Computed values

Within PET-OMat-S (machine-learned potential), the (001) surface of Ni8Sb (I4/mmm) (5.4 Å film) is found to have a surface energy σ of 2.0 J m-2.
Within MS1, the (100) surface of InGaTe3 (#5) (12.8 Å film) (remark: doubtful: it includes the strain energy of another functional's geometry) is found to have a surface energy σ of 0.3 J m-2.
The (110) surface of La8Ag2Al (#12) (14.8 Å film) was studied in r2SCAN, where its surface energy σ equals 0.9 J m-2.
Within r²SCAN+D3(BJ)-ATM, the (100) surface of ScAgGa (#71) (4.5 Å film) is found to have a surface energy σ of 1.5 J m-2.
The (100) surface of D023 zirconium trialuminide (#139) (6.0 Å film) was studied in r2SCAN, where its surface energy σ equals 1.8 J m-2.
Within HISS+SOC, the (100) surface of Lu2Ni2In (#127) (10.8 Å film) (remark: doubtful: it includes the strain energy of another functional's geometry) is found to have a surface energy σ of 1.5 J m-2.
The (110) surface of Nb5Te4 (#87) (7.3 Å film) was studied in r2SCAN, where its surface energy σ equals 0.4 J m-2.
The (10-10) surface of LaCuIn (#189) (19.3 Å film) was studied in MACE-MPA-0 (machine-learned potential), where its surface energy σ equals 0.9 J m-2.
The (100) surface of ZrNbSn (#139) (8.0 Å film) was studied in MACE-MPA-0 (machine-learned potential), where its surface energy σ equals 1.6 J m-2.
The (100) surface of CuHgSI (#33) (10.6 Å film) was studied in SCAN+rVV10 (remark: doubtful: it includes the strain energy of another functional's geometry), where its surface energy σ equals 0.3 J m-2.
The (11-20) surface of BaNi3 (R-3m) (4.1 Å film) was studied in PBEsol, where its surface energy σ equals 1.4 J m-2.
The (10-11) surface of BaCu4P2 (#166) (3.4 Å film) was studied in PET-MAD-S 1.6 (machine-learned potential), where its surface energy σ equals 1.1 J m-2.
Within PBEsol, the (110) surface of Ti2Pt2InBi (#122) (4.4 Å film) is found to have a surface energy σ of 1.4 J m-2.
The (010) surface of copper pyrovanadate (Cu2V2O7) (#43) (5.1 Å film) was studied in HISS (remark: not the ground state; doubtful: it includes the strain energy of another functional's geometry), where its surface energy σ equals 0.4 J m-2.
The (010) surface of RaSrCdSb2 (#36) (9.4 Å film) was studied in PBEsol, where its surface energy σ equals 0.5 J m-2.
The (100) surface of Cs2NiPo2 (#71) (7.9 Å film) was studied in PBEsol, where its surface energy σ equals 0.4 J m-2.